The intrinsic stacking fault (ISF) on (111) in cubic gold [Fm-3m, cubic] (biaxially stretched by 2% in the plane) was studied in r²SCAN (remark: not checked against measurements), where its planar fault energy equals 66.8 mJ/m².

The (110) APB in cubic indium phosphide [F-43m, cubic] (after lateral rigid-body translation from the ideal structure, 2% in-plane biaxial tensile strain) was studied in HSE06 on r2SCAN geometries (remark: not checked against measurements), where its planar fault energy equals 437 mJ/m².

Within r²SCAN, the I2 stacking fault on (0001) in hexagonal gallium nitride [P63mc, hexagonal] (3% compressive strain normal to the plane, including the work done against the constant normal stress) (remark: not checked against measurements) is found to have a planar fault energy of 67.4 mJ/m².

Within LDA on r2SCAN geometries, the antiphase boundary on (110) in SiC [F-43m] (after sliding sideways from the ideal structure, under 2% compressive biaxial strain in the plane) (remark: not checked against measurements) is found to have a planar fault energy of 2227 mJ/m².

The I2 stacking fault on (0001) in hexagonal yttrium [P63/mmc, hexagonal] was studied in r²SCAN (remark: not checked against measurements), where its planar fault energy equals 140 mJ/m² and its unrelaxed fault energy equals 146 mJ/m².

Within HSE06 on r2SCAN geometries, the intrinsic stacking fault on (111) in a random zinc-blende GaAs0.75Sb0.25 alloy (without segregation) (remark: the same calculation in r2SCAN missed its lab check) is found to have a fault energy γ of 42.2 mJ/m².

The I2 stacking fault on (0001) in hexagonal hafnium [P63/mmc, hexagonal] (biaxially stretched by 2% in the plane) was studied in r²SCAN (remark: not checked against measurements), where its planar fault energy equals 372 mJ/m².

Within LDA on r2SCAN geometries, the (110) APB in cubic zinc selenide [F-43m, cubic] (laterally displaced from the ideal geometry, in-plane biaxial strain ε = −2%) (remark: not checked against measurements) is found to have a planar fault energy of 1899 mJ/m².

The three-layer (111) twin lamella in cubic silicon [Fd-3m, cubic] (for the pair of bounding faces) was studied in LDA on r2SCAN geometries (remark: not checked against measurements), where its planar fault energy equals 15.8 mJ/m².

The I2 stacking fault on (0001) in hexagonal scandium [P63/mmc, hexagonal] was studied in LDA on r2SCAN geometries (remark: not checked against measurements), where its planar fault energy equals 148 mJ/m².

Within HSE06 on r2SCAN geometries, the (111) CTB in cubic zinc sulfide [F-43m, cubic] (rotation twin, stretched 3% perpendicular to the twin plane, work against the corresponding constant stress counted) (remark: not checked against measurements) is found to have a planar fault energy of 0.8 mJ/m².

Within PBEsol on r2SCAN geometries, the I2 stacking fault on (0001) in a random wurtzite Al0.833B0.167N alloy (without segregation) (remark: the same calculation in r2SCAN missed its lab check) is found to have a fault energy γ of 183 mJ/m².